Computed values

monoclinic Na2CeMnSe4 [P2/m, no. 10] was studied in r2SCAN, where its electron mass (along b) equals 8.6 m_e.
orthorhombic CaYAuSe3 [Cmcm, no. 63] was studied in r2SCAN, where its electron mass (along a) equals 0.39 m_e, its electron mass (along b) equals 0.50 m_e and its electron mass (along c) equals 0.60 m_e.
monoclinic Li2MnFe(BO3)2 [Cc, no. 9] was studied in r2SCAN+U, where its electron mass (at 11° from c) equals 0.63 m_e, its electron mass (along b) equals 0.85 m_e and its electron mass (at 11° from the normal to the bc plane) equals 1.0 m_e.
monoclinic Cs2Na2CeO4 [C2/m, no. 12] was studied in r2SCAN, where its electron mass (along b) equals 24 m_e.
Within r2SCAN+rVV10, orthorhombic Cs2NaLiTe2 [Ibam, no. 72] is found to have an electron mass (along a) of 0.45 m_e, an electron mass (along c) of 0.45 m_e and an electron mass (along b) of 1.8 m_e.
Within r2SCAN+rVV10, orthorhombic RbAgSe4 [P212121, no. 19] is found to have an electron mass (along a) of 0.42 m_e, an electron mass (along c) of 1.5 m_e and an electron mass (along b) of 2.0 m_e.
CaMg2Br6 [C2/m] was studied in r2SCAN+rVV10, where its electron mass (along b) equals 0.38 m_e, its electron mass (at 12° from the normal to the ab plane) equals 0.45 m_e and its electron mass (at 12° from a) equals 0.71 m_e.
Within r2SCAN+U, MnV2O4 [I41/a] is found to have an electron mass (in the ab plane) of 15 m_e.
Within r2SCAN, monoclinic RaMoN3 [C2/m, no. 12] is found to have an electron mass (along b) of 1.1 m_e, an electron mass (at 20° from [101]) of 17 m_e and an electron mass (at 18° from [10−1]) of 35 m_e.
Within r2SCAN, NaLa5S8 [I-4] is found to have an electron mass (in the ab plane) of 0.73 m_e and an electron mass (along c) of 1.2 m_e.
tetragonal Cs4KAg3F12 [I4/mmm, no. 139] was studied in r2SCAN, where its electron mass (in the ab plane) equals 15 m_e and its electron mass (along c) equals 0.61 m_e.
Within r2SCAN+rVV10, orthorhombic AlHSe [Pnnm, no. 58] is found to have an electron mass (along a) of 0.53 m_e, an electron mass (along c) of 0.60 m_e and an electron mass (along b) of 1.3 m_e.
orthorhombic Bi2OSe2 [Ibam, no. 72] was studied in r2SCAN, where its electron mass (along a) equals 0.19 m_e, its electron mass (along b) equals 0.53 m_e and its electron mass (along c) equals 0.53 m_e.
orthorhombic vanadium pentafluoride [Pnma, no. 62] was studied in r2SCAN+rVV10, where its electron mass (along a) equals 2.4 m_e and its electron mass (along c) equals 5.2 m_e.
Within r2SCAN, monoclinic Li3SmDy2Se6 [C2/m, no. 12] is found to have an electron mass (along a) of 0.41 m_e, an electron mass (along b) of 0.41 m_e and an electron mass (normal to the ab plane) of 0.53 m_e.
Within r2SCAN+U, W2(PO4)3 [P21/c] is found to have an electron mass (at 9° from the normal to the ab plane) of 25 m_e, an electron mass (at 9° from a) of 45 m_e and an electron mass (along b) of 48 m_e.
RbKMnF4 [I4mm] was studied in r2SCAN+U, where its electron mass (in the ab plane) equals 0.52 m_e and its electron mass (along c) equals 0.55 m_e.
monoclinic Y2FeCrO6 [P21/c, no. 14] was studied in r2SCAN+U, where its electron mass (at 19° from the normal to the ab plane) equals 2.6 m_e, its electron mass (along b) equals 3.8 m_e and its electron mass (at 19° from a) equals 5.5 m_e.
PtSeS [C2/m] was studied in r2SCAN+rVV10, where its electron mass (along b) equals 0.39 m_e, its electron mass (at 6° from [10−1]) equals 0.49 m_e and its electron mass (at 27° from [101]) equals 0.52 m_e.
orthorhombic BaDyFe2O5 [Pmma, no. 51] was studied in r2SCAN+U, where its electron mass (along c) equals 0.69 m_e, its electron mass (along a) equals 1.4 m_e and its electron mass (along b) equals 2.7 m_e.
Within r2SCAN+rVV10, orthorhombic GeOCl2 [Pnna, no. 52] is found to have an electron mass (along b) of 0.61 m_e, an electron mass (along a) of 0.77 m_e and an electron mass (along c) of 0.84 m_e.
Within r2SCAN, monoclinic RbAu(SeO4)2 [C2/m, no. 12] is found to have an electron mass (along b) of 0.70 m_e and an electron mass (at 13° from the normal to the bc plane) of 20 m_e.
monoclinic SbO(AsO4) [C2/c, no. 15] was studied in r2SCAN, where its electron mass (normal to the ab plane) equals 0.41 m_e, its electron mass (along b) equals 0.45 m_e and its electron mass (along a) equals 0.49 m_e.
Within r2SCAN, TlAg2ScF6 [R-3] is found to have an electron mass (in the ab plane) of 0.89 m_e and an electron mass (along c) of 0.99 m_e.
Within r2SCAN+rVV10, triclinic C15H8Cl5NO [P-1, no. 2] is found to have an electron mass (at 2° from [110]) of 2.9 m_e and an electron mass (at 6° from [1−10]) of 7.1 m_e.
Within r2SCAN, tetragonal Na4PuO5 [I4/m, no. 87] is found to have an electron mass (along c) of 5.5 m_e.
Within r2SCAN+rVV10, rhombohedral bismuth telluride is found to have an electron mass (in the ab plane) of 0.12 m_e and an electron mass (along c) of 0.67 m_e. In experiments on it, the electron mass is 0.06 m_e (in the basal plane, cyclotron mass, B parallel to c) and the electron mass is 0.58 m_e (tetradymite, density-of-states).
Within r2SCAN+U, rhombohedral Mn3WO6 [R-3, no. 148] is found to have an electron mass (in the ab plane) of 2.0 m_e and an electron mass (along c) of 1.1 m_e.
orthorhombic C5H7BrO2 [P212121, no. 19] was studied in r2SCAN+rVV10, where its electron mass (along a) equals 4.2 m_e, its electron mass (along c) equals 16 m_e and its electron mass (along b) equals 21 m_e.
orthorhombic K4Ag2AsP [Amm2, no. 38] was studied in r2SCAN+rVV10, where its electron mass (along a) equals 0.20 m_e, its electron mass (along b) equals 0.71 m_e and its electron mass (along c) equals 1.1 m_e.
Within r2SCAN+rVV10, triclinic C18H22CoN4O16 [P-1, no. 2] is found to have an electron mass (at 4° from [1−10]) of 5.4 m_e and an electron mass (at 15° from [110]) of 12 m_e.
tetragonal MnPtO4 [I41md, no. 109] was studied in r2SCAN+U, where its electron mass (in the ab plane) equals 0.43 m_e and its electron mass (along c) equals 1.4 m_e.